Calculated properties

monoclinic C₆H₈O₂ (#12); r²SCAN+rVV10; enthalpy of formation -0.21 eV/atom
monoclinic Y₄In (#12); DFT (r2SCAN); enthalpy of formation -0.23 eV/atom
K2AcNpSe4 (P2/m); r²SCAN+rVV10; enthalpy of formation -1.94 eV/atom
tetragonal CaGa₂SiN₄ (#121); DFT (r2SCAN); enthalpy of formation -0.93 eV/atom
CaBi2TaO8 (Cmmm); DFT (r2SCAN); enthalpy of formation -1.99 eV/atom
LaNp4O12 (P-1); r²SCAN+U; enthalpy of formation -3.21 eV/atom
monoclinic Er₃Co₂Ge₄ (#12); DFT (r2SCAN); enthalpy of formation -0.73 eV/atom
monoclinic Ag₅Cu₃(PO₄)₄ (#15); DFT (r2SCAN); enthalpy of formation -1.44 eV/atom
tetragonal Ta₅VFe₄ (#123); DFT (r2SCAN); enthalpy of formation -0.04 eV/atom
CaBiCrO5 (P21/c); r²SCAN+U; enthalpy of formation -2.14 eV/atom
tetragonal Ca₂Si₈PoO₂₀ (#97); DFT (r2SCAN); enthalpy of formation -2.90 eV/atom
CsNaCeS3 (P21/m); r²SCAN+rVV10; enthalpy of formation -1.71 eV/atom
monoclinic ZnCrF₅ (#15); r²SCAN+U; enthalpy of formation -2.81 eV/atom
triclinic Tl₂Mn(H₂P₂O₇)₂·2H₂O (#2); r²SCAN+U; enthalpy of formation -1.83 eV/atom
triclinic C₂₆H₃₂N₂O₈ (#2); r²SCAN+rVV10; enthalpy of formation -0.30 eV/atom
Zr6ZnIn5 (Cmmm); DFT (r2SCAN); enthalpy of formation -0.40 eV/atom